* HfZrO₄ [Pc, No. 7], lanthanum-lanthanum pair (LaZr–LaHf), polar orthorhombic phase, Hf and Zr in alternate (001) planes, charge -1, spin 1/2, about C1 symmetry, nucleus: O with 1 Hf at 1.99 Å, 1 Zr at 2.15 Å, 1 O at 2.26 Å and 1 La at 2.57 Å, 2.26 Å from the atom with the most spin: r2SCAN on HSE06 geometries (remark: this charge is never the stable one; the defect's images may have set the spin's place) nuclear quadrupole coupling constant of ¹⁷O -6.38 MHz, atomic spin population (Voronoi partitioning) 0.392 electrons
* monoclinic ZrO₂, niobium-germanium pair (NbZr–GeZr), charge -2, spin 1/2, about C1 symmetry, nucleus: O with 1 Nb at 2.02 Å and 2 Zr at 2.11 to 2.16 Å, 2.02 Å from the atom with the most spin: HSE06 (remark: the sign means little, as η is near 1) nuclear quadrupole coupling constant of ¹⁷O 1.63 MHz, quadrupole asymmetry parameter 0.94
* zircon (ZrSiO₄), oxygen divacancy (VO–VO), charge +1, spin 1/2, about C2v symmetry, nucleus: O with 1 Si at 1.65 Å and 2 Zr at 2.12 to 2.25 Å, 3.85 Å from the atom with the most spin, mean of 2 alike: PBEsol on HSE06 geometries (remark: the sign means little, as η is near 1) nuclear quadrupole coupling constant of ¹⁷O 2.98 MHz
* alpha-Al2O3 [R-3c], Y on Al's site next to a vacancy of O, charge -1, spin 1/2, about C1 symmetry, nucleus: O with 3 Al at 1.80 to 1.92 Å and 1 Y at 2.27 Å, 2.27 Å from the atom with the most spin: r2SCAN on HSE06 geometries nuclear quadrupole coupling constant of ¹⁷O 2.81 MHz, atomic spin population (Voronoi partitioning) 0.042 electrons
* m-HfO₂, tantalum-magnesium pair (TaHf–MgHf), charge -2, spin 1/2, about C1 symmetry, nucleus: O with 3 Hf at 2.11 to 2.26 Å and 1 Ta at 2.21 Å, 2.21 Å from the atom with the most spin: PBEsol on HSE06 geometries (remark: the sign means little, as η is near 1) nuclear quadrupole coupling constant of ¹⁷O 0.92 MHz
* MgO [Fm-3m], B on Mg's site next to a vacancy of O, charge 0, spin 1/2, about Cs symmetry, nucleus: O with 1 B at 1.50 Å and 5 Mg at 2.09 to 2.40 Å, 1.5 Å from the atom with the most spin, mean of 2 alike: r2SCAN on HSE06 geometries nuclear quadrupole coupling constant of ¹⁷O -4.01 MHz, atomic spin population (Voronoi partitioning) 0.024 electrons
* hexagonal La2O3 [P-3m1], Ge on La's site, charge 0, spin 1/2, about C3v symmetry, nucleus: O with 1 Ge at 1.93 Å and 3 La at 2.51 to 2.56 Å, 1.93 Å from the atom with the most spin, mean of 3 alike: r2SCAN on HSE06 geometries (remark: this charge is never the stable one) nuclear quadrupole coupling constant of ¹⁷O -4.57 MHz, atomic spin population (Voronoi partitioning) 0.137 electrons
* quartz (SiO₂) [P3₂21, No. 154], iridium replacing silicon (IrSi), charge -1, spin 1, about C2 symmetry, nucleus: O with 1 Si at 1.60 Å and 1 Ir at 1.94 Å, 1.94 Å from the atom with the most spin, mean of 2 alike: r2SCAN on HSE06 geometries (remark: the sign means little, as η is near 1) nuclear quadrupole coupling constant of ¹⁷O 4.49 MHz
* cubic Y2O3 [Ia-3], Ca on Y's site next to F on O's site, charge -1, spin 1/2, on the Y site with 6 O at a mean 2.28 Å, about C1 symmetry, nucleus: O with 4 Y at 2.21 to 2.30 Å, 4.55 Å from the atom with the most spin: PBEsol on HSE06 geometries (remark: the sign means little, as η is near 1) nuclear quadrupole coupling constant of ¹⁷O -1.07 MHz
* bixbyite In₂O₃ [Ia-3, No. 206], oxygen-zirconium pair (Oᵢ–Zr_In), charge 0, spin 1/2, on the In site with 6 O at a mean 2.19 Å, about C1 symmetry, nucleus: O with 3 In at 2.11 to 2.23 Å and 1 Zr at 2.18 Å, 2.49 Å from the atom with the most spin: HSE06 (remark: this charge is never the stable one; the sign means little, as η is near 1) nuclear quadrupole coupling constant of ¹⁷O -1.02 MHz, quadrupole asymmetry parameter 0.93
* InGaZnO₄ [P2/m, No. 10], vacancy-tungsten pair (VIn–WIn), Ga and Zn ordered in rows, charge -1, spin 1/2, on the In site with 6 O at a mean 2.19 Å and the In site with 6 O at a mean 2.19 Å, about C1 symmetry, nucleus: O with 1 W at 2.03 Å, 1 Zn at 2.03 Å and 2 In at 2.21 to 2.27 Å, 2.03 Å from the atom with the most spin: r2SCAN on HSE06 geometries (remark: sensitive to the k-mesh) nuclear quadrupole coupling constant of ¹⁷O -0.93 MHz, atomic spin population (Voronoi partitioning) 0.050 electrons